Calculated properties

Mo3Au5 in Cmmm, at 6 GPa; SOGGA; DOS within ~0.2 eV of E_F 1.128 states/eV per atom